Computed values

compound & case & method & remark & stable charge state q at EF = EV (amorphous In3GaZn2O8) [e] & defect charge state with the Fermi level at the conduction band edge of amorphous In3GaZn2O8 [e] \\
\hline
near-interfacial O_i defect in an a-Al2O3/a-In3GaZn2O8 stack & 5.0 Å into the amorphous Al2O3 from interface 2, bonded to 2 Al + 1 O at charge 0, bonded to 3 Al at charge -2 & TASK & one site in one model; shallow levels aren't counted; its depth differs with its charge & 0.00 & -2 \\